DFT results

RPBE predicts that Li vacancy in LiAl (Fd-3m) (remark: the same calculation in r2SCAN missed its lab check on diffusion in compounds) has a migration barrier Em of 0.11 eV.
RPBE-D3//r2SCAN+rVV10 predicts that H2S on the 2×1 reconstructed Si(100) surface terminated by one F per dimer atom (intact molecule, surface coverage 0.85 nm^-2) (remark: not checked against measurements) has an adsorbate binding energy Eb (more negative = stronger binding) of -0.24 eV.
optB88-vdW//r2SCAN+rVV10 predicts that the reaction MoO2Cl2 → MoO2Cl* + Cl* at a full inhibitor layer of acetic acid (bound by AcOH → C2H3O2* + ½ H2; 7.6 per nm²), less one molecule per cell, on clean Ru(0001) surface (supercell area of 1.57 nm²) (remark: not checked against measurements; from a constrained structure, not a true saddle; the top may be a constrained point on the way into the layer) has a transition-state level, with the zero of energy at the separated reactants of -0.53 eV.
ωB97M-V/SMD//B3LYP-D4 with no outer waters gives the aqueous species Hg(NH3)2(H2O)3²⁺ (singlet trigonal-bipyramidal complex) a highest occupied MO energy of -10.977 eV, a LUMO energy level (E_LUMO, potentially a diffuse state) of 0.199 eV, a solvation energy from a continuum solvent model of -884.4 kJ/mol and an electric dipole moment μ (centre-of-mass origin) of 6.18 D.
r2SCAN + SOC predicts that KGa (Pnma) (r2SCAN structure, axes b < c < a) has a ρ₀λ product along a (constant mean free path approximation) of 469 ×10⁻¹⁶ Ω m², a (ρ₀λ)_b, constant mean free path of 19.6 ×10⁻¹⁶ Ω m², a product of bulk resistivity and electron mean free path for current along c, with constant mean free path of 415 ×10⁻¹⁶ Ω m² and a ρλ product (constant mean free path, from the direction-averaged conductivity) of 54.0 ×10⁻¹⁶ Ω m².
PBEsol ΔSCF on r2SCAN geometries gives Mg on Zn's site next to interstitial O in InGaZnO4 (P2/m) (Ga and Zn ordered in rows, charge +2, atom: Mg with 6 O at 1.92 to 2.39 Å, part of the defect) (remark: such values missed their lab check, which had only other elements; the frozen core may make Mg's shifts 10 to 20% too large) a Mg 2p binding energy minus that of magnesium substituting for zinc in charge state 0 of 0.96 eV.
GGA-PBEsol predicts that interstitial germanium diffusion in InP (path: the lowest for long-range travel, charge +2) has a migration barrier Em of 1.28 eV.
r2SCAN+rVV10 predicts that an unsaturated bond on a Si atom bonded to three O atoms, close to the interface of SiO2 on Si0.75Ge0.25(001) strained to match Si (3.6 Å into the amorphous SiO2 from interface 2, total charge 0, reaction: Si• + H2 → Si-H + H) (remark: one path at one site in one model; the products have a lower arrangement; the same calculation in HSE06 missed its lab check) has an activation energy of the reverse reaction of 0.08 eV and a reaction energy ΔEr (EFS − EIS) of 0.39 eV.
PBEsol ΔSCF on r2SCAN geometries predicts that a pair made of oxygen replacing nitrogen and oxygen replacing nitrogen in AlN (charge -2, atom: O with 3 Al at 1.72 to 1.84 Å, part of the defect) (remark: such values missed their lab check) has an O 1s binding energy minus that of oxygen substituting for nitrogen in charge state +1 of -4.33 eV.
r2SCAN+rVV10 gives interstitial Ti in 2H-MoS2 (P63/mmc) (remark: the spin is unsure; a lower state may be missing) an unpaired electron number in the q = +3 state of 1, an unpaired electron number in the q = +2 state of 2, an unpaired electron number in the q = +1 state of 3, an on-site magnetic moment of Ti in the +3 charge state, integrated over the PAW sphere of 0.86 μB, an on-site magnetic moment of Ti in the +2 charge state, integrated over the PAW sphere of 1.41 μB and an on-site magnetic moment of Ti in the +1 charge state, integrated over the PAW sphere of 1.64 μB.
LDA on r2SCAN geometries predicts that slip by 1/3[1-100] on the (0001) plane in ZnO (P6_3mc, #186) (glide set, 2% biaxial tensile strain in the slip plane) (remark: not checked against measurements) has a γ_usf with in-plane atomic positions held fixed and relaxation along the plane normal of 995 mJ/m² and a generalised stacking fault energy at complete slip, with relaxation restricted to the normal direction of 80.4 mJ/m².
RPBE//rev-vdW-DF2 gives the reaction SiH3Cl* → SiH3* + Cl* on Si-terminated C54-TiSi2(111) precovered with 10.3 Cl per nm² (A = 1.36 nm²) (remark: the layer has a lower arrangement that the search missed; the barrier may be too high, as the path starts above the reactants' lowest state; the surface itself rearranges; counts from the reactant's rearranged layer; the top may be too high, as its layer is in a higher form than the reactant's; may include a further rebuilding of the surface) a transition-state energy referenced to the vapour-phase reactant of 3.43 eV.
r²SCAN predicts that O vacancy with added F near the amorphous HfO2/amorphous InGaZnO4 interface (z = 6.3 Å into amorphous InGaZnO4, with z = 0 at interface 1) (remark: one site in one model; a nearby site is lower; a lower state of another sort isn't counted; a lower structure may be missing; not checked against measurements) has an energy released on binding a free F atom, with the Fermi level at the valence-band maximum of amorphous InGaZnO4 of 3.81 eV, a detachment energy of fluorine as a free atom when the Fermi level lies at midgap of amorphous InGaZnO4 of 4.57 eV and a dissociation energy for release of a free F atom, EF = E_CBM of a-InGaZnO4 of 5.32 eV.
RPBE on rescaled r2SCAN geometries gives Cl bound to a monovacancy in Mo (Im-3m, #229) (remark: not checked against measurements) a log₁₀ cv for 50% Cl trapping at 100 °C (cv in vacancies per host atom) of -78.3, a log₁₀ cv for 50% Cl trapping at 400 °C (cv in vacancies per host atom) of -43.8 and a log₁₀ cv for 50% Cl trapping at 800 °C (cv in vacancies per host atom) of -27.8.
GGA-PBEsol predicts that the 60° dislocation with Burgers vector 1/2⟨110⟩ in Al (Fm-3m, #225) (slip vector 1/2⟨110⟩ on (111), line sense along ⟨110⟩, dipole configuration with 24 Å between the two cores) (remark: not checked against measurements; the shear moduli aren't converged) has a pre-logarithmic factor of the dislocation elastic energy of 0.177 eV/Å.
r2SCAN+rVV10 predicts that HNMe2 adsorbed on hydroxylated β-Ga2O3(010), with 5.8 terminal OH and 5.8 bridging OH per nm² (coverage 0.73 per nm², intact) (remark: not checked against measurements) has an adsorbate binding energy Eb (more negative = stronger binding) of -1.32 eV.